First-principles data

GGA-PBEsol gives MoC (P63/mmc) a density of states within about 0.2 eV of the Fermi energy of 0.377 states/eV per atom.
GGA-PBE predicts that the (010) surface plane of ordered Hf$_{0.5}$Ti$_{0.5}$Si (#11) (7.3 Å film) has a density of states within about 0.2 eV of the Fermi energy of 0.561 states/eV per atom.
GGA-PBEsol gives the (010) surface of PdNiGe2 (P21/m) (3.5 Å film) (remark: doubtful) a density of states within about 0.2 eV of the Fermi energy of 0.644 states/eV per atom.
GGA-PBEsol gives the (100) surface of YNi2B2C (I4/mmm) (3.5 Å film) a density of states within about 0.2 eV of the Fermi energy of 0.552 states/eV per atom.
GGA-PBEsol predicts that ordered Hf$_{0.5}$Zr$_{0.5}$C (#59) has a density of states within about 0.2 eV of the Fermi energy of 0.145 states/eV per atom.
GGA-PBEsol predicts that the (110) surface of Ni2AgSn (Fm-3m) (4.3 Å film) has a density of states within about 0.2 eV of the Fermi energy of 0.527 states/eV per atom.
GGA-PBEsol predicts that a sheet of PbHfNP (R3m) (2 layers) has a density of states within about 0.2 eV of the Fermi energy of 0.347 states/eV per atom.
GGA-PBE gives a (001) film of TiSi$_{2}$ (about 7 Å thick, with W for the outermost Si) a density of states within about 0.2 eV of the Fermi energy of 0.708 states/eV per atom.
GGA-PBE gives the (100) surface plane of NiPdSi$_{2}$ (#31) (3.4 Å film) (remark: doubtful) a density of states within about 0.2 eV of the Fermi energy of 0.478 states/eV per atom.
r²SCAN predicts that GeSi$_{2}$C$_{2}$Sn (#156) has a density of states within about 0.2 eV of the Fermi energy of 0.119 states/eV per atom.
r²SCAN gives PtGe2 (Pnnm) a density of states within about 0.2 eV of the Fermi energy of 0.353 states/eV per atom.
r²SCAN predicts that the (010) surface plane of Al$_{2}$CuCo (#65) (14.0 Å film) has a density of states within about 0.2 eV of the Fermi energy of 0.644 states/eV per atom.
r2SCAN+rVV10 predicts that the (101) surface plane of TlNi$_{2}$Se$_{2}$ (#139) (11.0 Å film) has a density of states within about 0.2 eV of the Fermi energy of 0.805 states/eV per atom.
LDA (VWN) gives the (111) surface plane of NiSi$_{2}$ (#225) (15.6 Å film) a density of states within about 0.2 eV of the Fermi energy of 0.319 states/eV per atom.
r²SCAN predicts that the (10$\bar{1}$0) surface plane of ReNbSi (#189) (5.9 Å film) has a density of states within about 0.2 eV of the Fermi energy of 0.858 states/eV per atom.
LDA predicts that the (110) surface plane of B2 RuHf (#221) (6.8 Å film) has a density of states within about 0.2 eV of the Fermi energy of 0.649 states/eV per atom.